PBE+D3(BJ) run on niobium tungsten selenide (NbW3Se8) (space group Pmm2, orthorhombic) finished: formation energy = -0.62 eV/atom
DFT (PBEsol) run on potassium lanthanum titanium oxide (KLaTi2O6) (space group I-42m, tetragonal), (100) surface, 11.1 Å slab finished: electron affinity = 3.70 eV
DFT (PBEsol) run on Sn3Ge3Se3Te2S (space group Amm2, orthorhombic) finished: mean distance from S to its 6 nearest neighbours = 2.863 Å
revPBE run on rutile-type zirconium(IV) oxide, neutral native oxygen interstitial, supercell of 24 atoms, under zirconium-rich conditions (remark: doubtful: it includes the strain energy of another functional's geometry) finished: formation energy = 6.57 eV